DFT results

transition-state theory on r²SCAN+rVV10 gives the reaction O-H* + MoCl5 → O-MoCl4* + HCl at a full inhibitor layer of butanoic acid (bound by nPrCOOH + OH* → C4H7O2* + H2O; 3.4 per nm²) on amorphous SiO$_{2}$ with 4.1 OH/nm² (1.45 nm² cell, gas at 10 Pa) (remark: not checked against measurements; an unconfirmed saddle; one patch of a glass that a learned potential made; the separated products may be too high; the slab has a lower form; with estimated vibrations) a log10 of net reaction events per site per second at 250 °C, disregarding competing reactions of -15.8, a log10 of net reaction events per site per second at 400 °C, disregarding competing reactions of -12.4 and a log10 of net reaction events per site per second at 550 °C, disregarding competing reactions of -10.2.